First-principles data

## amorphous Al-B-O-N (cation ratio Al:B = 62:38, N/(N+O) = 0.49)
r2SCAN meta-GGA results
remark: a learned potential made the glass
static dielectric constant: 7.923

## amorphous Si78Zn22 oxide
r2SCAN meta-GGA results
remark: a learned potential made the glass
static dielectric constant: 5.007

## amorphous TaSiLaO$_x$ (Ta:Si:La = 70:21:9)
r2SCAN meta-GGA results
remark: a learned potential made the glass
static dielectric constant: 15.413

## amorphous Sn–Ge–Sb–Se (7 at.% Sn, 15 at.% Ge, 16 at.% Sb and 62 at.% Se)
r2SCAN meta-GGA results
remark: a learned potential made the glass
static dielectric constant: 18.726

## amorphous Si51N31C9H9 at 2.381 g/cm³
r2SCAN meta-GGA results
remark: a learned potential made the glass
static dielectric constant: 10.123

## amorphous InZnSnHfO$_x$ (In:Zn:Sn:Hf = 35:27:26:12)
r2SCAN meta-GGA results
remark: a learned potential made the glass
static dielectric constant: 16.224

## amorphous Ge–Te–Se–S (43 at.% Ge, 20 at.% Te, 20 at.% Se and 17 at.% S)
r2SCAN meta-GGA results
remark: a learned potential made the glass
static dielectric constant: 17.723

## amorphous Ge–Sb–Se–S (35 at.% Ge, 31 at.% Sb, 25 at.% Se and 9 at.% S)
r2SCAN meta-GGA results
remark: a learned potential made the glass
static dielectric constant: 26.884

## amorphous SiAlZrO$_x$ (Si:Al:Zr = 53:40:7)
r2SCAN meta-GGA results
remark: a learned potential made the glass
static dielectric constant: 5.781

## amorphous Al73Si27 oxynitride with 43% N
r2SCAN meta-GGA results
remark: a learned potential made the glass
static dielectric constant: 9.013

## amorphous LaAlTaO$_x$ (La:Al:Ta = 53:34:13)
r2SCAN meta-GGA results
remark: a learned potential made the glass
static dielectric constant: 17.926

## amorphous Al-Si-O-N (cation ratio Al:Si = 95:5, N/(N+O) = 0.1)
r2SCAN meta-GGA results
remark: a learned potential made the glass
static dielectric constant: 8.826